Simulation summary

## 4H-silicon carbide, Ru on the Si site, 4H polytype, charge +1, spin 1/2, on the hexagonal site of Si, about C1 symmetry, nucleus: Si with 4 C at 1.87 to 1.91 Å, 3.11 Å from the atom with the most spin
HSE results
remark: sensitive to the k-mesh; rough, as it's sensitive to the k-mesh; the isotropic part lacks core polarization
isotropic HFCC of ²⁹Si: -16.9 MHz
anisotropic HF interaction constant b for ²⁹Si (defined by A∥ = a + 2b): -2.40 MHz